Calculated properties

PBE predicts that NbZr2O6 (P-3m1, No. 164) (-0.5% biaxial strain in the (11-20) plane) has a lattice parameter a of 3.584 Å, a unit-cell parameter c of 8.754 Å, a calculated density of 6.302 g/cm³, an average nearest-neighbour interatomic distance of 2.175 Å, a minimum first-shell coordination distance d_min of Zr of 2.197 Å and a maximum first-shell Zr–neighbour separation r_max of 2.227 Å.
PBE predicts that NiAg (R-3m, No. 166) has a mean atomic volume of 14 Å^3/atom.
PBE gives B2 ZrRu (Pm-3m) a near-Fermi-level density of states (DOS, window half-width ≈ 0.2 eV) of 0.304 states/eV per atom, a modulus of rigidity (Hill average) of 79.79 GPa, a Hill Young's modulus EH of 209.0 GPa, an elastic modulus C11 of 332.3 GPa, an elastic modulus C12 of 108.2 GPa and an elastic modulus C44 of 63.40 GPa.
AM05 gives Al4HfZrC5 (R3m, No. 160) (+1.5% uniaxial strain along [11-20]) a near-Fermi-level density of states (DOS, window half-width ≈ 0.4 eV) of 0.159 states/eV per atom.
r2SCAN gives FeVO3 (R3c, No. 161) (-1.5% biaxial strain in the (0001) plane) (remark: doubtful) an energy relative to the unstrained structure of 5.201 meV per atom.
r2SCAN predicts that RbPb2AsBr2 (P-6m2) has an incompressibility of 29 GPa.
Experiment gives Ti (P6/mmm) a = 4.625, c = 2.813 Å (ω). Experiment gives Ti (α, hexagonal, P63/mmc) a density of 4.5 g/cm³. PBEsol gives ω-Ti a lattice parameter a of 4.506 Å, a unit-cell parameter c of 2.796 Å, a calculated density of 4.850 g/cm³ and an average nearest-neighbour interatomic distance of 2.666 Å.
PBE gives KNi4Pb2 (I4/mcm) a lattice parameter a of 8.255 Å and a unit-cell parameter c of 7.796 Å.
PBEsol gives NiAs-type MoN (P6_3/mmc, No. 194) a near-Fermi-level density of states (DOS, window half-width ≈ 0.2 eV) of 0.789 states/eV per atom and an average Fermi velocity of 3.718 10⁵ m/s.
MACE-MPA-0 (machine-learned potential) gives Hf2PtNiSi2 (P2_1/m, No. 11) an incompressibility of 187 GPa.
PBEsol gives ScBa2Cu3O7 (Pmmm) (at 8 GPa) a near-Fermi-level density of states (DOS, window half-width ≈ 0.4 eV) of 0.261 states/eV per atom.
revPBE predicts that half-Heusler IrMnSb (F-43m, No. 216) (-1.2% uniaxial strain along [001]) has a near-Fermi-level density of states (DOS, window half-width ≈ 0.2 eV) of 0.475 states/eV per atom, an average Fermi velocity of 4.305 10⁵ m/s, a spin polarization near the Fermi level of 45.92 % and a max. atomic spin moment ms of 3.276 Bohr magnetons.